Computed values

r2SCAN meta-GGA run on tetragonal UMg2Rh2 (No. 139) finished: theoretical density = 8.99 g/cm^3, E_hull (compound itself excluded from the hull) = 52 meV atom⁻¹, atomisation energy per atom = 4.43 eV atom⁻¹, total density of states (TDOS) at EF = 0.51 per eV per atom